Calculated properties

We ran rev-vdW-DF2//r2SCAN+rVV10 on the reaction [C4H9S]* + HfCl4 → Cl* + [C4H9S]HfCl3* at a full inhibitor layer of butanethiol (bound by BuSH → C4H9S* + ½ H2; 5.7 per nm²), less one molecule per cell, on 0.25 ML O(hcp)/Ru(0001) in the (2×2) phase (1.76 nm² of surface per supercell) (remark: not checked against measurements; the reference layer relaxed to a lower form) and found that its reaction energy with the products still adsorbed, referenced to the separated reactants is 0.05 eV and its overall reaction energy, separated reactants to separated products is 1.80 eV.

When the reaction Ru(EtCp)(NC4H4) → C11H12NRu* + H* (by C-H scission; Ru(EtCp)(NC4H4) = (ethylcyclopentadienyl)(pyrrolyl)ruthenium) at a full inhibitor layer of butanethiol (bound by BuSH → C4H9S* + ½ H2; 6.1 per nm²) on clean (111) facet of Cu (1.48 nm² supercell, gas pressure 10 Pa) is calculated with transition-state theory on r2SCAN+rVV10 (remark: not checked against measurements; a surface atom is drawn up, over an unknown barrier; from a constrained structure, not a true saddle; with estimated vibrations), the Arrhenius activation energy referenced to the adsorbed state at 250 °C is 4.61 eV, the log10 of the frequency factor for reaction of the adsorbed molecule in s⁻¹ at 250 °C is 13.6, the lg(k/s⁻¹) for the reaction starting from the adsorbed state, 250 °C is -30.8 and the log10 of the reactive uptake coefficient at 250 °C is -46.1.

When the reaction O-H* + HfCl4 → O-HfCl3* + HCl at a full inhibitor layer of benzoic acid (bound by PhCOOH + OH* → C7H5O2* + H2O; 5.0 per nm²), less one molecule per cell, on non-crystalline HfO2 with 6.7 surface OH groups per square nanometer (1.19 nm² of surface per supercell) is calculated with HSE06-D3(BJ)//r2SCAN+rVV10 (remark: not checked against measurements; a surface atom is drawn up, over an unknown barrier; one patch of a glass that a learned potential made; the inhibitors move aside, over an unknown barrier), the overall reaction energy, separated reactants to separated products is 0.22 eV.

We ran rev-vdW-DF2//r2SCAN+rVV10 on the reaction [C4H9S]* + Hf(MeCp)2Me2 → Me* + [C4H9S]Hf(MeCp)2Me (Hf(MeCp)2Me2 = dimethylbis(methylcyclopentadienyl)hafnium) at a full inhibitor layer of butanethiol (bound by BuSH → C4H9S* + ½ H2; 6.1 per nm²), less one molecule per cell, on clean (110) facet of W (1.48 nm² of surface per supercell) (remark: not checked against measurements; from a constrained structure, not a true saddle; the reference layer relaxed to a lower form) and found that its transition-state energy relative to the separated reactants is 5.42 eV and its activation barrier from the adsorbed state is 6.00 eV.

When the reaction O-H* + Ru(acac)2(CO)2 → O-Ru(acac)(CO)2* + Hacac (Ru(acac)2(CO)2 = bis(acetylacetonato)dicarbonylruthenium) at a full inhibitor layer of (dimethylamino)trimethylsilane (bound by SiMe3(NMe2) + H* → SiC3H9* + C2H7N; 2.8 per nm²), less one molecule per cell, on amorphous SiO2 with 4.1 OH per nm² (1.45 nm² cell, gas at 10 Pa) is calculated with transition-state theory on optB88-vdW//r2SCAN+rVV10 (remark: not checked against measurements; from a constrained structure, not a true saddle; one patch of a glass that a learned potential made; the slab has a lower form; the top may be a constrained point on the way into the layer; with estimated vibrations), the log10(k_−1/s⁻¹) for the reverse step at 250 °C is 11.2 and the log10 of the reactive uptake coefficient at 250 °C is -8.7.

When the reaction MoO2Br2 → MoO2Br* + Br* at a full inhibitor layer of acetylacetone (enol) (bound by Hacac → C5H7O2* + ½ H2; 3.4 per nm²), less one molecule per cell, on bare TiN(100) surface (1.78 nm² supercell, gas pressure 10 Pa) is calculated with transition-state theory on rev-vdW-DF2//r2SCAN+rVV10 (remark: not checked against measurements; from a constrained structure, not a true saddle; the adsorbed precursor is ionized, so this holds only at about one per cell; the top may be a constrained point on the way into the layer; with estimated vibrations), the log10 of the site-normalized net reaction rate in s⁻¹ at 250 °C, with competing channels neglected is 3.4, the log10 of the site-normalized net reaction rate in s⁻¹ at 400 °C, with competing channels neglected is 2.3 and the log10 of the site-normalized net reaction rate in s⁻¹ at 550 °C, with competing channels neglected is 1.6.

When the reaction MoOCl4 → MoOCl3* + Cl* on non-crystalline InGaZnO4 with 6.9 surface OH groups per square nanometer (1.16 nm² of surface per supercell) is calculated with rev-vdW-DF2//r2SCAN+rVV10 (remark: r2SCAN+rVV10 missed its lab check on barriers; a higher saddle may lie on the way; includes a rearrangement of the surface; one patch of a glass that a learned potential made; other bonds change too; the adsorbed molecule has a nearly broken bond; the slab has a lower form), the activation barrier from the adsorbed state is 0.29 eV.

When the reaction MoCl5 → MoCl4* + Cl* at a full inhibitor layer of aniline (bound by aniline + OH* → C6H6N* + H2O; 3.8 per nm²), less one molecule per cell, on disordered RuO2 layer on Ru(0001), with 3.8 OH per nm² (a model of ruthenium's native oxide) (1.57 nm² supercell, gas pressure 10 Pa) is calculated with transition-state theory on r2SCAN+rVV10 (remark: not checked against measurements; from a constrained structure, not a true saddle; its electronic state is in doubt; one patch of a glass that a learned potential made; the product can fall back, so it assumes a further step that takes 1 s; with estimated vibrations), the log10 of the site-normalized net reaction rate in s⁻¹ at 250 °C, with competing channels neglected is 4.1, the log10 of the site-normalized net reaction rate in s⁻¹ at 400 °C, with competing channels neglected is 4.1 and the log10 of the site-normalized net reaction rate in s⁻¹ at 550 °C, with competing channels neglected is 2.2.

When the reaction O-[C5H10F3Si]* + MoO2Cl2 → O-MoO2Cl* + [C5H10F3Si]Cl at a full inhibitor layer of (dimethylamino)dimethyl(3,3,3-trifluoropropyl)silane (bound by SiMe2(C2H4CF3)(NMe2) + H* → SiC5H10F3* + C2H7N; 1.8 per nm²), less one molecule per cell, on non-crystalline Al2O3 with 7.2 surface OH groups per square nanometer (1.11 nm² supercell, gas pressure 10 Pa) is calculated with transition-state theory on HSE06-D3(BJ)//r2SCAN+rVV10 (remark: not checked against measurements; one patch of a glass that a learned potential made; the slab has a lower form; with estimated vibrations), the log10 of the site-normalized net reaction rate in s⁻¹ at 250 °C, with competing channels neglected is -3.1, the log10 of the site-normalized net reaction rate in s⁻¹ at 400 °C, with competing channels neglected is -1.0 and the log10 of the site-normalized net reaction rate in s⁻¹ at 550 °C, with competing channels neglected is -0.9.

When the reaction [C6H5O]* + MoCl5 → Cl* + [C6H5O]MoCl4 at a full inhibitor layer of phenol (bound by phenol → C6H5O* + H*; 1.7 per nm²) on non-crystalline Si3N4 with 4.3 surface NH2 and 4.3 surface NH per square nanometer (1.16 nm² of surface per supercell) is calculated with rev-vdW-DF2//r2SCAN+rVV10 (remark: not checked against measurements; its edge-sharing tetrahedra may be unusually reactive; one patch of a glass that a learned potential made; the slab has a lower form), the reaction energy with the products still adsorbed, referenced to the separated reactants is -0.92 eV and the overall reaction energy, separated reactants to separated products is 0.08 eV.

When the reaction Hf(NEtMe)4 → Hf(NEtMe)3* + NEtMe* (Hf(NEtMe)4 = tetrakis(ethylmethylamido)hafnium) on bare cubic TaN(100), distorted (1.54 nm² cell, gas at 10 Pa) is calculated with transition-state theory on rev-vdW-DF2//r2SCAN+rVV10 (remark: this method missed its lab check on sticking probabilities; a structure isn't fully relaxed; an approximate top, which may be no true saddle; its electronic state is in doubt; the ideal slab's distortion is peculiar to this cell), the log10 of the site-normalized net reaction rate in s⁻¹ at 150 °C, with competing channels neglected is 3.9, the log10 of the site-normalized net reaction rate in s⁻¹ at 250 °C, with competing channels neglected is 3.6, the log10 of the site-normalized net reaction rate in s⁻¹ at 350 °C, with competing channels neglected is 3.3 and the log10 of the site-normalized net reaction rate in s⁻¹ at 450 °C, with competing channels neglected is 3.0.

We ran optB88-vdW//r2SCAN+rVV10 on the reaction Mo(CO)6 → Mo(CO)5* + CO* at a full inhibitor layer of 3-hexyne (bound by hexyne → C6H9* + ½ H2; 3.3 per nm²) on clean (110) facet of Mo (1.54 nm² of surface per supercell) (remark: not checked against measurements; an unconfirmed saddle) and found that its transition-state energy relative to the separated reactants is 1.47 eV, its activation barrier from the adsorbed state is 2.06 eV and its increase in TS energy caused by the inhibitor, relative to the uninhibited surface, each at its best site is 5.79 eV.

We ran transition-state theory on rev-vdW-DF2//r2SCAN+rVV10 on the reaction Mo(NMe2)3* + H2 → MoH(NMe2)2* + HNMe2 on AlN(0001), with NH2 on three in four of the top Al atoms and NH3 on the rest, carrying the product of N-H* + Mo(NMe2)4 → N-Mo(NMe2)3* + HNMe2 (1.00 nm² cell, gas at 10 Pa) (remark: not checked against measurements; its electronic state is in doubt; the polar slab has an unscreened field; the precursor's own reaction is doubtful; the reference surface relaxed to a lower form) and found that its log10 of the site-normalized net reaction rate in s⁻¹ at 150 °C, with competing channels neglected is -11.8, its log10 of the site-normalized net reaction rate in s⁻¹ at 250 °C, with competing channels neglected is -9.1, its log10 of the site-normalized net reaction rate in s⁻¹ at 350 °C, with competing channels neglected is -7.2 and its log10 of the site-normalized net reaction rate in s⁻¹ at 450 °C, with competing channels neglected is -5.9.

We ran HSE06-D3(BJ)//r2SCAN+rVV10 on the reaction Ge-H* + aniline → Ge-NHPh* + H2 on germanium (100) surface, 2×1 dimer reconstruction, with one hydrogen atom on each dimer atom (1.28 nm² of surface per supercell) (remark: r2SCAN+rVV10 missed its lab check on barriers; a lower path may exist) and found that its activation barrier from the adsorbed state is 2.10 eV and its transition-state energy relative to the separated reactants is 1.60 eV.